Computed values

Calculations on tetragonal ordered Ba0.5Sr0.5TiO3 [P4/mmm, tetragonal] (-1.6% uniaxial strain along [110]) with DFT-PBEsol yield an E_strain of 3.011 meV atom⁻¹ and a uniaxial tensile stress (negative in compression) of -4.856 GPa.
Calculations on tetragonal strontium dioxide [I4/mmm, tetragonal] with DFT-PBEsol yield a computed lowest direct band-gap energy E_dir of 2.760 eV.
Calculations on orthorhombic ordered In0.5Al0.5P0.5Sb0.5 [Pmm2, orthorhombic] (at 1 GPa) with DFT-PBEsol yield an electronic DOS in a window of about ±0.2 eV centered on the Fermi energy of 0.364 states/eV per atom and an average vF of 9.468 10⁵ m/s.
Calculations on tetragonal Ru4Pt2NiAl7 [P4mm, tetragonal] with DFT-r2SCAN yield a unit-cell edge length a of 3.020 angstrom, a unit-cell edge length c of 20.46 angstrom, a volumetric mass density of 9.273 g/cm3, an average distance from each atom to its closest neighbor of 2.552 angstrom, a smallest first-neighbour distance of platinum of 2.613 angstrom and a distance from Pt to its farthest first-shell neighbor of 3.020 angstrom.
With r2SCAN+D3(BJ)+SOC, we obtain for ScBP2 [Cm] an electronic DOS in a window of about ±0.4 eV centered on the Fermi energy of 0.194 states/eV per atom.
Calculations on MgAs2O6 [Cmmm] with MACE-MPA-0 (machine-learned potential) yield a volume of 10.2 Å³ per atom.
Calculations on orthorhombic ordered GaP0.5As0.25Sb0.25 [Pmm2, orthorhombic] with SevenNet-0+D3(BJ) (machine-learned potential) yield a G_Hill of 25.47 GPa, a VRH-averaged elastic modulus E of 68.16 GPa, an isotropic Poisson ratio (VRH) of 0.338, a HV (empirical estimate) of 3.847 GPa, a polycrystalline longitudinal elastic wave velocity vl of 4.569 km/s and a S-wave velocity of the polycrystalline material of 2.262 km/s.
Calculations on AlBAs2 [R3m] (on the lattice of GaBAs2) with AM05 yield a computed band gap Eg of 0.46 eV.
With DFT-PBEsol, we obtain for trigonal Cd3MnAs2I2 [P3m1, trigonal] (spins alternating (10-10) planes) a volume of 31.8 Å³ per atom.
Calculations on cubic Ta2ReRu [Fm-3m, cubic] with DFT-PBEsol yield a volume of 15.7 Å³ per atom.
Calculations on tetragonal barium indium niobate [P4/mmm, tetragonal] with DFT-PBE yield an enthalpy of formation of -2.54 eV per atom.
With DFT-PBEsol, we obtain for rhombohedral Na2SnWO6 [R-3, rhombohedral] a c13 of 89.49 GPa, a c33 of 231.1 GPa and a c44 of 35.29 GPa.